Computed values

We ran DSH on Ca4Bi2O (I4/mmm) (+4.5% shear strain between [100] and [001]) and found that its calculated band gap is 1.6 eV.